[rev-vdW-DF2] BC on Al/Ni-terminated NiAl(110) (remark: this method missed its lab check): ΔE_form with BH₃, CH₄ and H₂ gases as the energy reference = 1.63 eV
[DD-PBE0] interstitial F in amorphous In-Ga-Zn oxide (In:Ga:Zn = 3:1:2), at a site where it rests at charge -1 as a fluoride ion, with F bonded to Zn at 2.06 Å, In at 2.11 Å, Fermi level at the conduction band minimum, against ½F2 (remark: a learned potential made the glass; not checked against measurements; one site in one model; includes a lasting rearrangement of the glass): formation energy in charge state -1 = -3.06 eV
[rev-vdW-DF2] SiH₂Cl adsorbed on the Rh (211) facet (remark: this method missed its lab check; a bond is so stretched that an adsorbate may be little more than its pieces; some starts fell apart, so it may be short-lived): ΔE_form with SiH₄, HCl and H₂ gases as the energy reference = -3.09 eV
[RPBE//rev-vdW-DF2] surface-bound C₂H₅ on (210)-oriented TiSi (silicon termination, axial lengths b < c < a) (remark: the same calculation in rev-vdW-DF2 missed its lab check): formation energy (reference species: CH₄(g), H₂(g)) = 1.75 eV
[DFT-HSE06] interstitial O₂ molecule in amorphous In-Ga-Zn oxide (In:Ga:Zn = 10:1:1), at a site next to a void, relaxing in charge state 0 to triplet O₂ with one O–In bond of 2.64 Å and the other O not bonded to any metal, Fermi level at the CBM, relative to O₂ gas (remark: a learned potential made the glass; not checked against measurements, and a related check on crystals missed; without dispersion; one site in one model): formation energy in charge state 0 = 1.45 eV, formation energy in charge state -1 = 0.97 eV
[r2SCAN+rVV10//rev-vdW-DF2] MoH(CO)₂ adsorbed on the Mo (110) facet (remark: the same calculation in rev-vdW-DF2 missed its lab check): E_form using solid Mo and CH₄, H₂O and H₂ gases as references = 1.43 eV
[optB88-vdW//rev-vdW-DF2] W((CH3)3CN)2 adsorbed on W(110) (remark: the same calculation in rev-vdW-DF2 missed its lab check): E_form using solid W and CH₄, NH₃ and H₂ gases as references = 2.84 eV
[r2SCAN+rVV10//rev-vdW-DF2] SiHCH3 adsorbed on Si-terminated C54-TiSi2(111) (remark: the same calculation in rev-vdW-DF2 missed its lab check): ΔE_form with CH₄, SiH₄ and H₂ gases as the energy reference = -0.18 eV